First-principles data

Within r²SCAN molecular dynamics, a recoiling As atom in InGaAs2 (CuAu-ordered zinc blende structure, bonded to 2 Ga and 2 In, 144-atom cell at 0 K, kicked along [1 -0.03 0.14], 47° from pointing at a bonded neighbour, on a line that passes 1.8 Å from the Ga atom 4.5 Å ahead) (remark: not checked against measurements; from the kinematics of one head-on collision with a free atom) is found to have an E_min of H ions to transfer Ed (any surviving defect) of 218 eV, an E_min of He ions to transfer Ed (any surviving defect) of 59.2 eV, an E_min of B ions to transfer Ed (any surviving defect) of 25.9 eV, an E_min of F ions to transfer Ed (any surviving defect) of 17.7 eV, an E_min of Ar ions to transfer Ed (any surviving defect) of 12.6 eV and an E_min of As ions to transfer Ed (any surviving defect) of 11.4 eV.
A recoiling B atom in BN (boron nitride) (hexagonal BN structure, bonded to 3 N, 192-atom cell at 0 K, at r2SCAN+rVV10's lattice, kicked about 3° off [11-20], 33° from pointing at a bonded neighbour, on a line that passes 0.1 Å from the B atom 2.5 Å ahead) was studied in r²SCAN molecular dynamics (remark: not checked against measurements; from the kinematics of one head-on collision with a free atom), where its E_min of H ions to transfer Ed (any surviving defect) equals 248 eV, its E_min of He ions to transfer Ed (any surviving defect) equals 98.3 eV, its E_min of B ions to transfer Ed (any surviving defect) equals 77.5 eV, its E_min of F ions to transfer Ed (any surviving defect) equals 83.8 eV, its E_min of Ar ions to transfer Ed (any surviving defect) equals 116 eV and its E_min of As ions to transfer Ed (any surviving defect) equals 176 eV.
Within r²SCAN molecular dynamics, a recoiling Ga atom in hexagonal GaN (gallium mononitride) (space group P63mc) (wz structure, 4 N nearest neighbours, 192 atoms at 0 K, kick direction [-0.52 1 -0.48 0.13], angular offset 41° from a neighbour bond, impact parameter 0.5 Å relative to the Ga atom 3.2 Å along the path) (remark: not checked against measurements; from the kinematics of one head-on collision with a free atom) is found to have an E_min of H ions to transfer Ed (any surviving defect) of 797 eV, an E_min of He ions to transfer Ed (any surviving defect) of 218 eV, an E_min of B ions to transfer Ed (any surviving defect) of 96.4 eV, an E_min of F ions to transfer Ed (any surviving defect) of 66.6 eV, an E_min of Ar ions to transfer Ed (any surviving defect) of 48.4 eV and an E_min of As ions to transfer Ed (any surviving defect) of 44.9 eV.